Simulation summary

Crystal	System	Method	Remark	Result
the reaction MoO2Br2* → MoO2Br* + Br* on Mo(110) precovered with 10.7 H per nm²	1.12 nm² cell	harmonic transition-state theory on RPBE//rev-vdW-DF2	the layer rearranges into a higher form than its reference, and a lower one may exist; may be too fast, as any rise to the separated fragments isn't counted	log10 of the probability of reaction per impinging gas molecule at 300 °C, provided the layer does not block it 0.0
the reaction Si2H6* → 2 SiH3* on Ru(0001) precovered with 11.8 Si per nm²	1.02 nm² cell	harmonic transition-state theory on RPBE//rev-vdW-DF2	the layer has a lower arrangement that the search missed; a lower path, on which other bonds change too, may exist	log₁₀ of the surface reaction probability per collision from the gas phase at 300 °C -13.9